Computed values

Q: What does r2SCAN give for rhombohedral Zr4Mn3Fe3Ni2 in R-3m, rhombohedral?
A: The volume is 15.3 Å³ per atom.

Q: What does HSE06 give for rhombohedral YZnAsO in R-3m, rhombohedral?
A: The formation energy is -1.95 eV per atom.

Q: What does r2SCAN give for ScHfN2 in P63/mmc?
A: The shear modulus is 164 GPa and the Young's modulus is 401 GPa.

Q: What does r2SCAN+rVV10 give for the (104) facet of tetragonal CdInF3 in P4/nmm, tetragonal?
A: The surface energy is 0.42 J/m².

Q: What does r2SCAN give for Sr11CaGdBi11Cu12S36 in Pm?
A: The density is 5.57 g/cm³, the energy above competing phases is 9 meV/atom and the cohesive energy is 3.96 eV/atom.

Q: What does r2SCAN give for hexagonal ScNbN2 in P63/mmc, hexagonal?
A: The shear modulus is 203 GPa and the Young's modulus is 491 GPa.

Q: What does r2SCAN+rVV10 give for the (0001) facet of trigonal CsSc6S9 in P-31m, trigonal?
A: The surface energy is 0.24 J/m².

Q: What does r2SCAN+U give for a neutral O vacancy in NiTh(BO3)2 in R-3 (O-rich)?
A: The formation energy is 7.58 eV.

Task: estimate the HSE06+D3 result for PbThO4 in P21/c.
Answer: formation energy -2.38 eV per atom

Q: What does r2SCAN give for hexagonal TiTaCN in P63mc, hexagonal?
A: The net magnetic moment is 0.00 μB per atom.

Task: estimate the r2SCAN result for hexagonal YNi6Ge6 in P6/mmm, hexagonal (slab: large).
Answer: adsorption energy of H by r2SCAN -0.25 eV, adsorption energy of S by r2SCAN -1.71 eV and adsorption energy of H less that of S by r2SCAN 1.46 eV

Q: What does band alignment (HSE06, as a correction to r2SCAN+rVV10) give for the (010) facet of orthorhombic Mg3CdSe4 in Pmn21, orthorhombic (atoms: as cut, against: water)?
A: The margin for making hydrogen at pH 7 by HSE06 is 1.48 eV, the margin for making oxygen at pH 7 by HSE06 is 0.56 eV and the limiting margin for splitting neutral water by HSE06 is 0.56 eV.

Q: What does r2SCAN give for tetragonal Y4Si2O7S3 in I41/amd, tetragonal (face: (0 0 1))?
A: The share of the equilibrium shape on {001} is 19 %.

Q: What does r2SCAN give for trigonal TiNbIr2B5 in P-3m1, trigonal?
A: The shear modulus is 119 GPa and the Young's modulus is 309 GPa.

Q: What does r2SCAN+rVV10 give for the (0001) facet of hexagonal Na2Sc6Hf3N6 in P63/mmc, hexagonal?
A: The surface energy is 0.46 J/m².

Task: estimate the r2SCAN result for VCr2C in Cmcm.
Answer: shear modulus 158 GPa and Young's modulus 403 GPa

Q: What does the study of a defect (r2SCAN+rVV10, against HSE06's band edges, with one trapped carrier's self-interaction removed) give for Ga on the Sb site (Ga(Sb)) in monoclinic Ca2GaSbO6 in P21/c, monoclinic?
A: The defect's formation energy in mid-gap, under the growth that favours it is 1.49 eV.

Q: What does HSE06 give for monoclinic K2Si7As6 in C2/m, monoclinic?
A: The theoretical least direct gap is 1.52 eV.

Task: estimate the HSE06 result for triclinic Sr7Sn23Sb2O32 in P1, triclinic.
Answer: theoretical band gap with spin-orbit coupling 1.41 eV

Q: What does r2SCAN+rVV10 give for tetragonal FrIr2B2 in I4/mmm, tetragonal?
A: The formation energy is -0.22 eV per atom.

Q: What does r2SCAN give for trigonal Mg3Zr12O2 in P-3c1, trigonal?
A: The volume is 21.0 Å³ per atom.

Task: estimate the LDA against the same mixture relaxed again result for orthorhombic BaCu4Ag in Cmmm, orthorhombic (compare: mixture).
Answer: energy in LDA above the mixture of its competing phases 82 meV per atom

Q: What does r2SCAN+rVV10 give for trigonal Tl2WO4 in P-3m1, trigonal?
A: The volume is 19.3 Å³ per atom.

Q: What does r2SCAN give for CaSnI4 in P2/m?
A: The electronic permittivity by r2SCAN is 4.47.

Q: What does r2SCAN give for rhombohedral Ag6PtF12 in R-3, rhombohedral?
A: The net magnetic moment is 0.11 μB per atom.

Q: What does HSE06 give for defect chalcopyrite ZnIn2Te4?
A: The theoretical least direct gap is 1.73 eV.
Experimentally, it has a smallest direct gap of 1.87 eV (reflectivity).

Task: estimate the r2SCAN result for orthorhombic SrSc2S4 in Cmcm, orthorhombic.
Answer: density 3.34 g/cm³ and cohesive energy 5.38 eV/atom

Task: estimate the r2SCAN+rVV10 result for cubic CaSe2 in Pa-3, cubic.
Answer: formation energy -1.46 eV per atom

Q: What does r2SCAN give for the (001) facet of tetragonal BaIr2C in P4/mmm, tetragonal?
A: The surface energy is 0.78 J/m².

Q: What does HSE06 give for topaz (Al2SiO4F2)?
A: The bulk modulus in HSE06 is 163 GPa, the shear modulus in HSE06 is 114 GPa and the Young's modulus in HSE06 is 278 GPa.
In experiments on Al2SiO4F2 (Pnma), the bulk modulus is 170.1 GPa (topaz, single crystal, 293 K, Reuss value from single-crystal elastic constants) and the Young's modulus is 300 GPa (topaz).

Task: estimate the r2SCAN result for the (102) facet of tetragonal BeAl2GeAs4 in I-42m, tetragonal.
Answer: ionization potential 5.39 eV

Q: What does r2SCAN give for rhombohedral Ag4CrSn3Te8 in R-3m, rhombohedral?
A: The bulk modulus is 56 GPa.